Calculated properties

Li3NbS4 (space group I-43m)
functional: r2SCAN+rVV10
density: 2.97 g/cm³
energy above competing phases: -22 meV/atom
cohesive energy: 4.35 eV/atom
experiment: Li3NbS4 (rock salt): density = 2.92 g/cm³ (powder, mechanochemically prepared, may contain amorphous phase, gas pycnometry)